Ge(111):H with one H on every atop site, band of the Ge-H stretch of GeH bonded to three Ge (the higher in wavenumber of 2 such; 2 modes per cell) at the reacting site after the step Ge-H* + SiMe3(NMe2) → Ge-SiMe3* + HNMe2, 1.2 nm² cell
functional: GGA-PBEsol
remark: not checked against measurements; the product may have lower forms
IR band intensity per simulation cell (electric field along the surface normal): 36 km/mol

a 5-atom In cluster on bare rutile TiO2(110), lowest heaped or upright form
functional: r²SCAN+rVV10
remark: depends on the slab's thickness
minimum In–In distance within the cluster: 3.04 Å
distance to the nearest surface O atom: 2.13 Å
cluster charge by Bader (QTAIM) partitioning: 3.50 e
Hirshfeld net spin population N↑ − N↓ of the cluster: 0.0 μ_B
adhesion energy relative to the free cluster frozen in its supported geometry (positive = bound): 5.97 eV

Pd_1 on Pt(111)
functional: transition-state theory on PBEsol with r²SCAN+rVV10's prefactor
remark: the same calculation in r2SCAN+rVV10 missed its lab check on barriers
surface-diffusion hop rate per path, lowest-barrier direction, 25 °C: 2e+08 s⁻¹
surface-diffusion hop rate per path, lowest-barrier direction, 100 °C: 1.3e+09 s⁻¹
surface-diffusion hop rate per path, lowest-barrier direction, 250 °C: 1.1e+10 s⁻¹
surface-diffusion hop rate per path, lowest-barrier direction, 400 °C: 3.7e+10 s⁻¹

bare (111)-oriented aluminum surface, ordered monolayer of the phosphonic acid C4H11O3P (R-PO(OH)2 → RPO3* + H2, R = butyl), 4.84 molecules per nm², 1 per cell
functional: r²SCAN+rVV10 on rev-vdW-DF2 geometries
remark: not checked against measurements; a thicker slab binds a little more weakly; the molecules pull a cation off the surface, and may etch it
ΔE_rxn per molecule (vs uncoated surface + gas, negative if favourable): -4.30 eV